Calculations on the (100) facet of Na₃VO₄ (trisodium orthovanadate) [No. 121] (12.5 Å thick film) with r²SCAN yield an ionization energy of 5.64 eV.